At the RPBE//r²SCAN+rVV10 level, a neutral Ge atom on Si's site in H-covered Si(001)-2×1, strained by +3.0% in its plane (2.51 nm² cell) (remark: r2SCAN+rVV10 missed its lab check) shows a segregation energy from the ninth atomic layer to the sixth atomic layer (negative if favourable) of 0.00 eV. According to HSE06-D3(BJ)//r²SCAN+rVV10, a neutral Sn atom on Si's site in Cl-covered Si(001)-2×1 (2.36 nm² cell) (remark: r2SCAN+rVV10 missed its lab check) has a segregation energy from the ninth atomic layer to the sixth atomic layer (negative if favourable) of -0.01 eV. At the HSE06-D3(BJ)//r²SCAN+rVV10 level, a neutral As atom on Ge's site in clean Ge(001) 2×1 (surface supercell of 1.28 nm²) (remark: r2SCAN+rVV10 missed its lab check) shows a segregation energy from the ninth atomic layer to the sixth atomic layer (negative if favourable) of -0.19 eV. According to RPBE//r²SCAN+rVV10, a neutral P atom on Ge's site in clean Ge(001)-(2×1) surface, εxx = εyy = −3.0% (surface supercell of 1.20 nm²) (remark: r2SCAN+rVV10 missed its lab check) has a segregation energy from the ninth atomic layer to the sixth atomic layer (negative if favourable) of -0.13 eV. At the r²SCAN+rVV10 level, a neutral C atom on Si's site in H-covered Si(001)-2×1 (2.36 nm² cell) (remark: this method missed its lab check) shows a segregation energy from the ninth atomic layer to the sixth atomic layer (negative if favourable) of -0.03 eV. According to rev-vdW-DF2//r²SCAN+rVV10, a neutral Sb atom on Ge's site in Ge(001)-(2×1)-H surface (surface supercell of 1.28 nm²) (remark: r2SCAN+rVV10 missed its lab check) has a segregation energy from the ninth atomic layer to the sixth atomic layer (negative if favourable) of -0.05 eV and a segregation energy from the ninth atomic layer to the top atomic layer, with that site's H gone to the gas as ½ H2 (negative if favourable) of -1.14 eV. According to RPBE//r²SCAN+rVV10, a neutral Al atom on Si's site in clean Si(001)-2×1 with a lateral cell of four dimers (surface supercell of 1.18 nm²) (remark: r2SCAN+rVV10 missed its lab check; may include the trapping of the dopant's carrier) has a segregation energy from the ninth atomic layer to the sixth atomic layer (negative if favourable) of 0.14 eV. According to RPBE//r²SCAN+rVV10, a neutral Pb atom on Si's site in H-saturated Si(001)-(2×1) surface (simulation cell of area 2.36 nm²) (remark: r2SCAN+rVV10 missed its lab check) has a segregation energy from the ninth atomic layer to the sixth atomic layer (negative if favourable) of -0.02 eV.